DFT results

Formula  Space group  Functional  Result
Sr2MnO4  I4/mmm, #139  r²SCAN+U  lowest optical phonon frequency at Γ 132 cm^-1
RbInTe2  I4/mcm, #140  r²SCAN+rVV10  lowest optical phonon frequency at Γ 49 cm^-1; highest Γ-point phonon frequency including LO–TO splitting 188 cm^-1
FeTi2NbO8  Amm2, #38  r²SCAN+U  lowest optical phonon frequency at Γ 75 cm^-1
BiAsO3  Cc, #9  r²SCAN+D4  lowest optical phonon frequency at Γ 51 cm^-1; highest Γ-point phonon frequency including LO–TO splitting 749 cm^-1; smallest principal static dielectric constant 10.09